Q: What does ωB97X-D3(BJ) give for gaseous Ta(O)H⁺ (doublet, cation of: hydridooxotantalum) (remark: a ground state's spin is unsure)?
A: The zero-point energy is 0.234 eV.

Task: estimate the CCSD(T)//ωB97X-D3(BJ) result for the gas-phase ligand exchange TaF5 + Si2H6 → TaHF4 + SiH3SiH2F (remark: not checked against measurements; its basis overbinds saddles with such heavy atoms, so the barrier is probably too low).
Answer: activation enthalpy at 298 K (from separated reactants, singlet path) 66.9 kJ/mol

Q: What does rev-vdW-DF2//r²SCAN+rVV10 give for an inhibitor layer of aniline (bound by aniline → C6H6N* + ½ H2) on Ru(0001) with O adatoms occupying 25% of the hcp hollow sites in a (2×2) array (1.76 nm² of surface per supercell) (remark: r2SCAN+rVV10 missed its lab check on layers' densities and losses)?
A: The reaction energy per added molecule (from 0 to 0.6 per nm²) is -0.96 eV, the reaction energy per added molecule (from 0.6 to 1.1 per nm²) is -0.99 eV, the reaction energy per added molecule (from 1.1 to 1.7 per nm²) is -0.97 eV, the reaction energy per added molecule (from 1.7 to 2.3 per nm²) is -0.90 eV, the reaction energy per added molecule (from 2.3 to 2.8 per nm²) is -1.00 eV and the reaction energy per added molecule (from 2.8 to 3.4 per nm²) is -1.12 eV.

Q: What does r2SCAN give for a palladium atom occupying a copper lattice site (Pd_Cu) in copper dialuminide [I4/mcm, tetragonal] (remark: not checked against measurements)?
A: The formation energy relative to that of Pd's most stable site (extreme Cu-rich limit, where a native defect costs no energy) is 0.03 eV, the formation energy relative to that of Pd's most stable site (extreme Al-rich limit, where a native defect costs no energy) is 0.00 eV and the formation energy relative to that of Pd's most stable site (chemical potentials midway between their two extremes) is 0.00 eV.

Q: What does optB88-vdW//rev-vdW-DF2 give for PH adsorbed on RhSi(011) (MnP type, b < a < c setting) with Si termination (remark: the same calculation in rev-vdW-DF2 missed its lab check)?
A: The formation energy (against PH3(g) and H2(g)) is -0.97 eV.

Task: estimate the LDA result for the tetragonal polymorph of Hf₀.₅Zr₀.₅O₂ (P42/nmc) with silicon replacing 6.25% of the host cations (epitaxially strained to the (001) plane of the polar phase at 0% biaxial strain, in its own lowest-energy orientation, single Hf₁₅Zr₁₅Si₂O₆₄ SQS) (remark: the same calculation in r2SCAN+rVV10 missed its lab check; the tetragonal cell is distorted, and is tetragonal only on average; linear only in small fields).
Answer: mean static permittivity (at fixed strain) 32.3, static permittivity normal to the film (at fixed strain, with its fourfold axis in the film's plane) 36.0, lowest principal static permittivity (at fixed strain) 19.5, middle principal static permittivity (at fixed strain) 30.6 and highest principal static permittivity (at fixed strain) 46.8

Q: What does LAK give for purple plague (gold dialuminide) [Fm-3m, cubic] (structure optimized with r2SCAN)?
A: The ballistic conductance per area (across the (001) plane) is 0.734 ×10¹⁵ S/m², the ballistic conductance per area (across the (110) plane) is 0.715 ×10¹⁵ S/m² and the ballistic conductance per area (across the (111) plane) is 0.756 ×10¹⁵ S/m².

Q: What does HSE06 on r²SCAN+rVV10 geometries give for a 3-layer stack of MoSe2 in AbA BaB AbA stacking (sites lettered from the bottom, anions in capitals) (remark: not checked against measurements)?
A: The valence band maximum relative to the vacuum above (at Γ) is -5.490 eV, the share of the valence band maximum on layer 1 from the bottom is 20 %, the share of the valence band maximum on layer 2 from the bottom is 59 %, the share of the valence band maximum on layer 3 from the bottom is 20 %, the conduction band minimum relative to the vacuum above (at 0.56 of the way from Γ to K) is -3.885 eV and the share of the conduction band minimum on layer 1 from the bottom is 25 %.

Q: What does r²SCAN+rVV10 give for the band of the Hf-O stretch of OH bonded to Hf (one mode per cell) at the reacting site after the step O-HfCl3* + H2O → O-HfCl2(OH)* + HCl (earlier: HfCl4 binds at O-H and loses Cl as HCl) on SiO₂(101) (α-cristobalite, 4.9 single silanols/nm²) (computational cell 1.6 nm² in area) (remark: not checked against measurements; the product may have lower forms; less sure, as it couples to atoms that were held)?
A: The infrared intensity (per cell, field normal to the surface) is 0.1 km/mol.

Task: estimate the optB88-vdW//rev-vdW-DF2 result for the reaction SiH3OCH(CH2N(CH3)2)(CH3)* → dmap* + SiH3* on Ni/Si-terminated NiSi(010) (axes b < a < c) (dmap: 1-dimethylamino-2-propoxide) (remark: not checked against measurements; a pose with a barely broken bond is lower).
Answer: reaction energy (each species adsorbed separately) -0.83 eV

Q: What does LDA give for polar orthorhombic ZrO₂ (space group 29) with a cation-site Ge fraction of 6.25% (biaxially strained (-1%) (001) film, single Zr₃₀Ge₂O₆₄ SQS, coherent polarization reversal, O-crossing path through Pbcm (cation planes traversed)) (remark: the same calculation in r2SCAN+rVV10 missed its lab check; real films switch at far lower fields)?
A: The intrinsic coercive field from the path's steepest slope (forward) is 15.4 MV/cm and the intrinsic coercive field from the path's steepest slope (backward) is 15.6 MV/cm.

Q: What does optB88-vdW//r²SCAN+rVV10 give for the reaction [C5H7O2]* + Ru(EtCp)(dmpd) → dmpd* + [C5H7O2]Ru(EtCp)* (Ru(EtCp)(dmpd) = (2,4-dimethylpentadienyl)(ethylcyclopentadienyl)ruthenium) at a full inhibitor layer of acetylacetone (enol) (bound by Hacac → C5H7O2* + ½ H2; 3.4 per nm²), less one molecule per cell, on bare TiN(100) (1.78 nm² cell) (remark: not checked against measurements; a structure isn't fully relaxed; from a constrained structure, not a true saddle)?
A: The transition-state energy (relative to the separated reactants) is 4.51 eV.

Q: What does rev-vdW-DF2//r²SCAN+rVV10 give for the ligand transfer F* + Si(CH3)4 → CH3* + SiF(CH3)3, which hands CH3 to a top Hf atom (originally bonded to 6 F) on amorphous-phase HfF₄ (periodic surface cell, 1.39 nm² in area) (remark: not checked against measurements; one site of one small amorphous model)?
A: The adsorption energy before reaction (negative if bound) is -0.38 eV, the reaction energy (from the separated reactants to the separated products) is 0.71 eV, the reaction energy (from the separated reactants to the adsorbed products, before desorption) is -0.08 eV and the desorption energy of the gaseous product is 0.79 eV.

Q: What does PBEsol give for a cluster of 3 W atoms on the bare AlN(10-10) surface (best structure from the search, no reaction with the substrate) (remark: the same calculation in r2SCAN+rVV10 missed its lab check)?
A: The binding energy per atom against isolated adatoms (positive if bound) is 2.03 eV, the energy to detach one atom as an isolated adatom is 2.85 eV, the energy per atom relative to the bulk metal is 3.15 eV and the binding energy per atom against free atoms (positive if bound) is 5.99 eV.

Task: estimate the RPBE//rev-vdW-DF2 result for surface scission of the Al–N(CH₃)₃ bond, Al(N(CH₃)₃)* → Al* + N(CH₃)₃*, on NiAl(110) with mixed Al/Ni termination (remark: this method puts whole depositions too far uphill).
Answer: reaction energy (each species adsorbed separately) 0.64 eV

Q: What does ωB97M-V//r²SCAN+rVV10 give for the reaction N-SiH2Cl* + H → N-SiHCl* + H2 (hydrogen abstraction by a radical; following N-H* + SiH2Cl2 → N-SiH2Cl* + HCl; the grafted Si is bonded to one NH of the surface) on β-Si3N4(0001) with 6.0 NH2 and 6.0 NH per nm² (1.50 nm² cell) (remark: not checked against measurements)?
A: The activation barrier (from the adsorbed state) is 0.10 eV, the transition-state energy (relative to the separated reactants) is 0.16 eV, the reverse barrier (from the adsorbed products) is 0.67 eV and the overall barrier (largest rise from any state to a later one, desorption included) is 0.16 eV.

Task: estimate the r2SCAN result for a Ga atom (bonded to 4 O; 3.14 Å from the defect) at an O vacancy (charge +2; the missing O was bonded to 2 In and 1 Zn; nearest metals In at 2.3 Å, In at 2.4 Å, Zn at 2.8 Å, In at 2.8 Å and In at 3.1 Å) in amorphous In-Ga-Zn oxide (In:Ga:Zn = 2:1:2) (remark: not checked against measurements; a learned potential made the glass; without the cell's charged background, about 0.2 eV higher per unit of positive charge; with the core hole its sign may differ).
Answer: initial-state Ga 1s binding-energy shift (relative to its element's mean in the defect-free film) -0.07 eV and initial-state Ga 1s binding-energy shift (relative to the same atom without the defect) 0.00 eV

Task: estimate the transition-state theory on r²SCAN+rVV10 result for one Cl2 molecule in borophosphosilicate glass with a 3:2:14 molar ratio of boron to phosphorus to silicon (model composition Si₂₈B₆P₄O₇₅) (site: bottleneck of one cell, ring atoms: 6 Si, 1 B, 1 P, 8 O, center to nearest atom of undisturbed glass: 1.83 Å, closest contact: Cl–O 2.69 Å) (remark: not checked against measurements; the glass is a bond-switching model; may hold only below about 10^5 Pa; a lower path may be missing; uncertain by an order of magnitude or more; a real film may be far more permeable).
Answer: log10 of the permeability in mol/(m s Pa) (that cell's, dilute gas, 25 °C) -40.9

Q: What does HISS give for interstitial H near the interface of amorphous Al2O3 on amorphous In3GaZn2O8 (0.2 Å into the amorphous Al2O3 from interface 2, bonded to 1 O at charge +1, bonded to 1 Ga at charge -1, Fermi level at the VBM of amorphous In3GaZn2O8, against H2 molecules) (remark: one site in one model; not checked against measurements)?
A: The formation energy (charge -1) is 4.19 eV.

Task: estimate the r²SCAN+rVV10 result for a freestanding HfO₂ membrane with (001) faces and 6 cation layers, derived from the polar oIII polymorph (Pca2_1) (polar direction [001], 1×2 periodicity, OH⁻/H⁺ adsorbed on the positive/negative surface, 1 of each ion per 52 Å² cell) (remark: not checked against measurements).
Answer: mean bond length of OH bound to 2 cations (at the polarization's positive face) 2.14 Å and mean Bader charge of OH bound to 2 cations (at the polarization's positive face) -0.66 e

Task: estimate the r²SCAN+rVV10//rev-vdW-DF2 result for SiF₂CH₃(ads) → CH₃(ads) + SiF₂(ads) on Si-terminated t-WSi₂(112) (remark: not checked against measurements).
Answer: reaction energy (each species adsorbed separately) -0.27 eV

Task: estimate the harmonic transition-state theory on r²SCAN+rVV10//rev-vdW-DF2 result for the reaction NiCp(NO)* → Ni(cyclo[CCHCHCHCH])(NO)* + H* on Ni-terminated δ-Ni2Si(100) (axes b < a < c) (remark: the same calculation in rev-vdW-DF2 missed its lab check on barriers).
Answer: log10 of the forward rate constant in s⁻¹ (200 °C) 4.2, log10 of the forward rate constant in s⁻¹ (300 °C) 5.9, log10 of the forward rate constant in s⁻¹ (400 °C) 7.1, log10 of the backward rate constant in s⁻¹ (300 °C, per site at unit coverages) 11.6 and log10 of the reaction probability per collision from the gas (300 °C) 0.0

Q: What does PBE0-D3(BJ) give for gaseous Mo(C6H6)(CO)3?
A: The dipole moment is 5.93 D, the HOMO energy is -6.12 eV, the calculated HOMO-LUMO gap is 4.68 eV, the zero-point energy is 336.4 kJ/mol, the standard entropy at 298 K is 447 J/(mol K) and the harmonic wavenumber of the strongest infrared band is 2028 cm-1.

Q: What does rev-vdW-DF2 give for one more CH₃ adsorbate on a Rh(111) slab preloaded with 7.9 CH₃ per nm² (slab area 1.01 × 10⁻¹⁴ cm² per cell) (remark: the layer rearranges into a higher form than its reference, and a lower one may exist; the search may have missed a lower arrangement of the layer)?
A: The net Bader charge on the adsorbate is -0.16 e, the work function change on adsorption is 0.20 eV and the highest harmonic wavenumber of the adsorbate is 3095 cm-1.